compound & symmetry & case & method & remark & substitution energy E_sub [eV] \\
\hline
tetragonal MoW2Ta & #123 & substitutional niobium impurity at the tantalum site, 1 out of 8 & vdW-DF2 & doubtful: it includes the strain energy of another functional's geometry & 0.10 \\
orthorhombic WTa2HfSi2 & #42 & substitutional aluminum impurity at the silicon site, 1 out of 12 & DFT (PBEsol) & - & 1.27 \\
monoclinic Sn4Ca3SrO12 & #6 & substitutional aluminum impurity at the tin site (site 2 of 2), 1 out of 8 & r2SCAN meta-GGA & - & -1.02 \\
cubic nickel disilicide & #225 & substitutional iridium impurity at the silicon site, 1 out of 16 & DFT (PBEsol) & - & 0.37 \\
cubic Fe3Ge & #221 & substitutional indium impurity at the germanium site, 1 out of 8 & r2SCAN meta-GGA & doubtful: it includes the strain energy of another functional's geometry & 0.92 \\
tetragonal Ni5FeP & #123 & substitutional ruthenium impurity at the iron site, 1 out of 4 & r²SCAN+rVV10 & doubtful: it includes the strain energy of another functional's geometry & 1.20 \\
PtTiNb2S8 & P3m1 & Hf substituting for Nb (site 2 of 2), 1 in 8 & rVV10 & - & -1.40 \\
orthorhombic Ga7P3As4 & #44 & substitutional germanium impurity at the gallium site (site 4 of 7), 1 out of 14 & DFT (PBEsol) & - & 1.43 \\
trigonal ZnCd2SeTe2 & #156 & substitutional antimony impurity at the tellurium site (site 3 of 4), 1 out of 16 & r2SCAN meta-GGA & - & 1.52 \\
triclinic Sn2Si5 & #1 & substitutional aluminum impurity at the silicon site (site 10 of 10), 1 out of 20 & r²SCAN+SOC & doubtful: it includes the strain energy of another functional's geometry & 0.21 \\
MoIr3 & P63/mmc & Pb substituting for Mo, 1 in 6 & r2SCAN meta-GGA & - & 2.98 \\
hexagonal Al5Co2 & #194 & substitutional gallium impurity at the aluminum site (next to 10 Al and 3 Co), 1 out of 20 & r2SCAN meta-GGA & - & 0.30 \\
tetragonal tantalum arsenide & #109 & substitutional antimony impurity at the tantalum site, 1 out of 18 & optPBE-vdW & - & 3.92 \\
ZrTi3C2 & P-3m1 & N substituting for C (next to 6 Ti), 1 in 12 & r2SCAN meta-GGA & - & -2.00 \\
trigonal Sn3NbS8 & #156 & substitutional iodine impurity at the sulfur site (site 3 of 8), 1 out of 24 & r²SCAN+D3(BJ) & doubtful: the cells may differ in a second way, such as a distortion that only some of them made, so their differences needn't come from the stated change & 0.88 \\
antiperovskite ZnNi3C & - & substitutional lithium impurity at the zinc site, 1 out of 8 & PET-OMAD-S (machine-learned potential) & - & -0.10 \\
cubic AlCoBe4 & #216 & substitutional nickel impurity at the cobalt site, 1 out of 8 & DFT (PBEsol) & - & 0.41 \\
orthorhombic Al3Au2IrZrHf2 & #38 & substitutional titanium impurity at the zirconium site, 1 out of 4 & MS1 & doubtful: it includes the strain energy of another functional's geometry & 0.58 \\
Ni3Ti-type Pd3Ti & - & substitutional arsenic impurity at the titanium site (site 2 of 2), 1 out of 12 & PET-OMat-S (machine-learned potential) & - & 1.83 \\
tetragonal Zn4Ru & #87 & substitutional aluminum impurity at the zinc site, 1 out of 20 & MACE-MPA-0 (machine-learned potential) & - & -0.73 \\
L12 InPt3 & - & substitutional germanium impurity at the platinum site, 1 out of 24 & r2SCAN meta-GGA & doubtful & -0.16 \\
monoclinic calcium tungsten oxide & #15 & substitutional zirconium impurity at the calcium site, 1 out of 4 & SOGGA & doubtful & 1.42 \\
D03 GaFe3 & - & substitutional silver impurity at the gallium site, 1 out of 8 & DFT (PBEsol) & - & 2.39 \\
tetragonal Ni2MgO4 & #141 & substitutional calcium impurity at the magnesium site, 1 out of 4 & DFT-LDA & doubtful: it includes the strain energy of another functional's geometry & -0.35 \\